{"formula": "partially F-terminated AlN(0001) (three F to every four top Al atoms)", "case": "N atom (bonded to 3 H, and to Al of the surface; donating 3 H bonds to F) of intact adsorbed NH3, surface coverage 1.00 nm⁻²", "xc": "r²SCAN ΔSCF on r²SCAN+rVV10 geometries", "remark": "its lab check passed, but had no case like this; the slab has an unscreened polarization field; a bond of the surface opens", "final-state (screening) part of the N 1s shift (relative to the substrate's own line) [eV]": 1.76}
{"formula": "SiO2/Si3N4 interface", "case": "N atom (bonded to 3 Si at 1.68 to 1.77 Å; bonded to the added Si; 6.5 Å into the amorphous Si3N4 from the other interface) at interstitial Si (charge 0; 6.6 Å into the amorphous Si3N4 from the interface) in a stack", "xc": "PBEsol ΔSCF on HSE06 geometries", "remark": "atoms' shifts narrowly missed their lab check; one small model of the interface; includes a wider rearrangement of the stack; a bond of the stack has broken", "final-state (screening) part of the N 1s shift (relative to the same atom without the defect) [eV]": -0.42}